First-principles data

- clean TiN(100), bis(cyclopentadienyl)ruthenium adsorbed on a full inhibitor layer of ethanol (bound by EtOH → C2H5O* + ½ H2; 6.7 per nm²), 1.78 nm² cell, gas at 10 Pa: transition-state theory on r2SCAN+rVV10 (remark: not checked against measurements; with estimated vibrations) base-10 logarithm of the equilibrium fractional coverage of the intact adsorbate at 250 °C, without reactions -8.4
- clean Cu(111), tricarbonyl(trimethylenemethane)ruthenium adsorbed on a full inhibitor layer of butylamine (bound by BuNH2 → C4H10N* + ½ H2; 6.1 per nm²), 1.48 nm² cell: r2SCAN+rVV10 minimum O(molecule)–H(inhibitor) distance 2.73 Å, Δz of the precursor's Ru from the undisturbed layer's top heavy atom, positive above it 4.0 Å, Bader net charge of the adsorbate -0.01 e